Simulation summary

[revTPSS] CdHgS4Zn2 [Cm, no. 8] (remark: doubtful: it includes the strain energy of another functional's geometry): formation energy per atom = -0.5 eV atom⁻¹
[HSE06] AgBrF3Na3 [Pm-3m, no. 221]: formation energy per atom = -1.9 eV atom⁻¹
[rev-vdW-DF2] CdSeSnTe [R-3m, no. 166]: formation energy per atom = -0.4 eV atom⁻¹
[r2SCAN] AsK2Mg2P [P4mm, no. 99]: formation energy per atom = -0.8 eV atom⁻¹
[PET-OMat-S (machine-learned potential)] MoSi8VW2 [Pmmm, no. 47]: formation energy per atom = -0.4 eV atom⁻¹
[PET-OMAD-S (machine-learned potential)] AgCuIn2S4 [I-4, no. 82]: formation energy per atom = -0.5 eV atom⁻¹
[PBEsol] PbSr2Te4Zn [P2/m, no. 10]: formation energy per atom = -0.9 eV atom⁻¹
[HSE06] AlInPt2 [Cmcm, no. 63]: formation energy per atom = -0.8 eV atom⁻¹
[HSE06] CsI6InRb2 [R3, no. 146] (remark: doubtful: it includes the strain energy of another functional's geometry): formation energy per atom = -1.3 eV atom⁻¹
[N12] AlN (aluminum nitride) [R3m, no. 160]: formation energy per atom = -1.3 eV atom⁻¹; vs expt.: AlN (wurtzite, P63mc): formation enthalpy = -318.4 kJ/mol (300 K)
[r2SCAN] Pb8SSe6Te [Cmmm, no. 65]: formation energy per atom = -0.7 eV atom⁻¹
[AM05] TaW3 [P4/mmm]: formation energy per atom = -0.1 eV atom⁻¹
[rVV10] HfMoSe3Te [P3m1, no. 156]: formation energy per atom = -0.7 eV atom⁻¹
[HSE06] Ir2TaZr5 [P-4m2, no. 115] (remark: doubtful: it includes the strain energy of another functional's geometry): formation energy per atom = -0.5 eV atom⁻¹
[WC] Ga2STe2 [Cc, no. 9] (remark: doubtful: it includes the strain energy of another functional's geometry): formation energy per atom = -0.4 eV atom⁻¹
[LDA] Hg3SeTe5Zn3 [P3m1, no. 156] (remark: doubtful: it includes the strain energy of another functional's geometry): formation energy per atom = -0.2 eV atom⁻¹